HSE06 + SOC predicts that n-type carriers in Zn2Ga2O5 (R3m) has a thermoelectric power (TEP) at 600 K with doping of 1e+18 per cubic centimetre of -411 uV/K, a thermoelectric power (TEP) at 600 K with doping of 1e+19 per cubic centimetre of -220 uV/K and a thermoelectric power (TEP) at 600 K with doping of 1e+20 per cubic centimetre of -74 uV/K.
r²SCAN gives low-cristobalite GaPO4 a conduction-band Fröhlich electron–phonon coupling constant of 2.06, a polaronic binding energy of a conduction electron of 154 meV, a polaron effective mass m*p (electron) of 0.79 m₀ and a mean LO phonon frequency ωLO of 73 meV.